When the Sc–S complex (Sc_Hf–S_O) in monoclinic hafnium oxide [P21/c] (charge +3, at a 3-fold site of O, C1 symmetry, atom: the defect's S, with 2 O, 1 Sc and 4 Hf as neighbours) is calculated with RPBE at r2SCAN's lattice, the largest wavenumber from the one-atom partial Hessian (rest of the lattice frozen) is 469 1/cm.
We ran r²SCAN on an In atom (with a share of the trapped electrons; neighbours O at 2.07, 2.15 and 2.27 Å; nearest metal In at 2.75 Å; 3.99 Å from the defect) at interstitial H (charge -1; as a hydroxyl; nearest metals In at 2.6 Å, In at 2.7 Å, In at 2.7 Å, In at 2.9 Å and In at 2.9 Å) in am-In2O3 (remark: such values missed their lab check, which had only other elements; a learned potential made the glass; metals trap two of the electrons, and in HSE06 such forms are almost never as stable as charge +1; includes a lasting rearrangement of the glass) and found that its C_Q (e²qQ/h) of ¹¹⁵In is 332 MHz and its electric field gradient asymmetry parameter is 0.45.
We ran PBE0-D3(BJ)/SMD//B3LYP-D4 on the reaction in which HF2⁻ cleaves the Sn–N bond of Sn(OH)3-NHSn(OH)3, a model fragment of an oxidised tin nitride surface, in an aqueous medium (1 M etchant, 3 more waters treated explicitly, bond from the metal to the incoming group forms first) (remark: this method missed its lab check; the metal has fewer neighbors than in many solids, so may react far more easily than its film; the metal may hold too few waters; ωB97M-V's barriers on metals are below measured ones; forms with a further bridge, which can be much lower, were left out) and found that its overall free-energy barrier ΔG‡ (25 °C, largest climb from the reactants or any earlier minimum) is 70.7 kJ/mol and its log10 k (Eyring, per bond, k in s⁻¹, 25 °C, 1 M etchant) is 0.4.
When Ga substituting for P in zinc-blende indium phosphide [F-43m] (charge 0, spin 1, about C3v symmetry, nucleus: In with 3 P at 2.54 to 2.57 Å and 1 Ga at 2.69 Å, 2.69 Å from the atom with the most spin, mean of 3 alike) is calculated with HSE06 (remark: the ground state is unsure), the integrated spin magnetization in the atom's Voronoi volume is 0.183 electrons, the net s-electron spin within the atom's projector augmented-wave sphere is 0.029 electrons, the N_p↑ − N_p↓ in the atom's PAW sphere is 0.154 electrons and the atomic d spin population ρ_d (PAW sphere) is 0.021 electrons.
When the H–N complex (H_i–N_O) in IGZO (InGaZnO4) [P2/m] (cation-ordered structure, O site coordinated by 2 Ga + 2 Zn, average distance 2.03 Å, total magnetic moment 1 μB for q = +1 and 0 μB for q = 0, metastable configuration for q = 0) is calculated with DD-r2SCAN (remark: one charge is never the lowest (negative U); the pair isn't bound at some charges; such values missed their lab check), the 0 K emission peak width (FWHM) for capture of a CBM electron by the +1 charge state is 0.44 eV and the PL FWHM (0 K, hole capture, initial charge 0) is 0.41 eV.
When the Zr–Al complex (Zr_Si–Al_Si) in quartz (silica) [P3221] (total spin moment of 1 μB in the 0 charge state and 0 μB in the -1 charge state) is calculated with DD-r2SCAN (remark: the pair isn't bound at some charges; such values missed their lab check), the vertical photoluminescence energy for electron capture at charge 0 is 5.46 eV, the vertical photoionization energy for electron emission from charge state -1 is 8.79 eV, the vertical photoluminescence energy for hole capture at charge -1 is 1.79 eV and the Franck-Condon photoionization energy for hole release from charge 0 is 5.12 eV.
We ran optB86b-vdW on r2SCAN geometries on Os solute in titanium (Ti) [P63/mmc] (remark: the same calculation in r2SCAN missed its lab check on differences between solutes; this route is in doubt) and found that its equilibrium E_a for diffusion via vacancies, from the ground-state site is 2.77 eV.
When near-interface O vacancy in GeO2/Ge(001) (0.6 Å into the amorphous GeO2 from interface 1, total charge 0, reaction: among the atoms of Ge-Ge + NH3, a step that breaks N-H and forms Ge-H) is calculated with HSE06 + transition-state theory with a kT/h prefactor (remark: one path at one site in one model; a more direct path may be much lower; an end point may not be fully relaxed; the path dips below its start; not checked against measurements), the log10(k_forward [s⁻¹]), ZPE included, at 125 °C is 10.4 and the log10(k_forward [s⁻¹]), ZPE included, at 400 °C is 11.7.